- (100) YIrSi₃ surface (I4mm, no. 107), t_film = 4.2 Å: MS-PBEl work function 4.32 eV
- Zr₂CoNiSb₂ (Fdd2, no. 43): HSE06 density of states within about 0.4 eV of the Fermi level 0.353 states/eV per atom
- Ga₃N₂P (Cm, no. 8), As on the N site (site 3 of 4), 1 in every 12 substituted: HSE06 computed widest gap near the Fermi level 1.059 eV, computed gap between filled and empty levels 1.059 eV
- K2NaCdF6 (I4/m), neutral F vacancy (2-fold site), 30-atom cell: PBEsol (remark: doubtful: the average over energy may be far from the value at the Fermi level itself, and can even change the other way) density of states within about 0.4 eV of the Fermi level 0.502 states/eV per atom